ZnAu5 [P-62m] / DFT-LDA / E_f -0.1 eV atom⁻¹
VHf2C2N [Imm2] / MS-PBEl (remark: doubtful: it includes the strain energy of another functional's geometry) / E_f -1.0 eV atom⁻¹
Cs2Te5 [C2/m] / GGA-PBEsol / E_f -0.6 eV atom⁻¹
AgSb2Te4 [R-3m] / r2SCAN+D3(BJ) / E_f -0.1 eV atom⁻¹
W3VS4Se4 [Imm2] / DFT-LDA (remark: doubtful: it includes the strain energy of another functional's geometry) / E_f -0.8 eV atom⁻¹
Zr2LaCd3 [P4/mmm] / GGA-PBEsol / E_f -0.2 eV atom⁻¹
In2Zn5Se8 [I-4m2] / r²SCAN / E_f -0.8 eV atom⁻¹
Co4Ag3 [R-3m] / SevenNet-l3i5 (machine-learned potential) / E_f 0.2 eV atom⁻¹
VWMoSe6 [P3m1] / GGA-PBEsol (remark: doubtful: it includes the strain energy of another functional's geometry) / E_f -0.6 eV atom⁻¹
Ni2CoLa6Ba3 [P-31m] / GGA-PBEsol / E_f -0.1 eV atom⁻¹
Ta4HfC4P [I4/mmm] / r²SCAN / E_f -0.6 eV atom⁻¹
Al4Co2Sc3 [P-6], ferromagnetic order / GGA-PBEsol / E_f -0.5 eV atom⁻¹
Cu4CaSrO6 [Pmm2] / r²SCAN / E_f -1.5 eV atom⁻¹
Mg4ZnS2Se3 [I-4m2] / SevenNet-l3i5 (machine-learned potential) / E_f -1.2 eV atom⁻¹
Zn2Ag2Sr3As4 [P-3m1] / GGA-PBEsol / E_f -0.7 eV atom⁻¹
NbGaCN [P-6m2] / PET-MAD-S 1.6 (machine-learned potential) / E_f -0.3 eV atom⁻¹